DFT results

compound  space group  functional  remark  density of states N(E) averaged over approximately E_F ± 0.2 eV [states/eV per atom]
Sc4OSe3  Cmmm, no. 65  HSE06 hybrid DFT  doubtful: the average over energy may be far from the value at the Fermi level itself, and can even change the other way  0.248